{"compound": "Ca2Ir3O8", "space_group": "R-3m", "system": "Na substituting for Ca, 1 in 4", "method": "LDA", "density of states within about 0.4 eV of the Fermi energy [states/eV per atom]": 0.621}
{"compound": "AuSn", "space_group": "#123", "system": "(110) slab, 9.7 Å thick layer", "method": "PBEsol+D3(BJ)", "remark": "doubtful", "density of states within about 0.2 eV of the Fermi energy [states/eV per atom]": 0.405}
{"compound": "MgNiSi", "space_group": "#62", "system": "(010) slab, 11.9 Å thick layer", "method": "r2SCAN", "WF [eV]": 4.48}
{"compound": "AlAs", "method": "PBEsol+D3(BJ)", "calculated VBM–CBM gap [eV]": 1.33, "expt.": "band gap = 2.2 eV (0 K)"}
{"compound": "Mn5FeCo6", "space_group": "#65", "method": "HSE06", "density of states within about 0.4 eV of the Fermi energy [states/eV per atom]": 0.604, "degree of spin polarisation around E_F [%]": -63.62, "largest local magnetic moment (spin contribution) [Bohr magnetons]": 3.570}
{"compound": "Y5Te", "space_group": "#123", "system": "(110) slab, 10.7 Å thick layer", "method": "HSE06", "remark": "doubtful: it includes the strain energy of another functional's geometry", "surface formation energy [J m⁻²]": 0.85}
{"compound": "Ca3Pt2Ga4", "space_group": "#12", "method": "PBEsol", "density of states within about 0.4 eV of the Fermi energy [states/eV per atom]": 0.480}
{"compound": "Mo2RuNi", "system": "(100) film, about 8 Å thick ({110} on the underlying tetragonal axes), with Ag for the outermost Ni", "method": "PBEsol", "density of states within about 0.2 eV of the Fermi energy [states/eV per atom]": 1.014}